Computed values

| Crystal | System | Theory | Remark | ⁶⁹Ga isotropic hyperfine coupling [MHz] | Anisotropic part (A∥ − a_iso)/2 of the ⁶⁹Ga hyperfine interaction [MHz] |
|---|---|---|---|---|---|
| alpha-gallium mononitride | complex formed by a Ga-site vacancy and a Sc atom occupying a Ga lattice site, charge -2, spin 1/2, about C1 symmetry, nucleus: Ga with 4 N at 1.92 to 1.96 Å, 1.92 Å from the atom with the most spin, the higher in isotropic coupling's size of 2 such | PBEsol on HSE06 geometries | the isotropic part lacks core polarization | -79.4 | 1.11 |
| zinc blende gallium monophosphide | complex formed by a Te atom occupying a P lattice site and a Si atom occupying a Ga lattice site, charge +1, spin 1/2, about C3v symmetry, nucleus: Ga with 4 P at 2.35 to 2.37 Å, 3.35 Å from the atom with the most spin, mean of 3 alike | HSE | this charge is never the stable one; the isotropic part lacks core polarization | 70.2 | 0.92 |